hexagonal Sc3Ir2In3 (P-62m) was studied in HISS, where its calculated band gap equals 0.0 eV.
Within N12, an orthorhombic ordered HfTa0.5Nb0.5Ge(001) slab (Immm) (22.0 Å thin film) is found to have a density of states within about 0.2 eV of the Fermi level of 0.617 states/eV per atom.
Within DFT (PBEsol), the point defect Zn_{Al} in cubic BaAgAlH6 (F-43m) (sublattice concentration 1/4) is found to have a density of states within about 0.4 eV of the Fermi level of 0.102 states/eV per atom.
Within DFT (PBEsol), a tetragonal LaAuZn2In(100) slab (I-4m2) (8.7 Å thin film) (remark: doubtful) is found to have a density of states within about 0.2 eV of the Fermi level of 0.508 states/eV per atom.
Au2Cu (I4/mmm) was studied in DFT (r2SCAN), where its lattice constant a equals 2.838 Å, its lattice constant c equals 11.59 Å, its density equals 16.27 g/cm³, its mean distance to the nearest neighbour equals 2.689 Å and its shortest distance between two atoms equals 2.689 Å.
Within DFT (r2SCAN), a tetragonal NbIr5Ga4(110) slab (P4/mmm) (4.2 Å thin film) is found to have a work function of 4.9 eV.
The neutral point defect Va_{O} (site 3 of 5) in monoclinic Lu2Si2O7 (lutetium pyrosilicate) (P21/m) (44-atom supercell, elemental reference states) was studied in hybrid DFT (HSE06), where its formation energy equals 5.7 eV.
The neutral point defect Rh_{Pt} in tetragonal YRhPtSi2 (I-4m2) (supercell of 25 atoms) was studied in DFT (r2SCAN), where its density of states within about 0.4 eV of the Fermi level equals 0.475 states/eV per atom.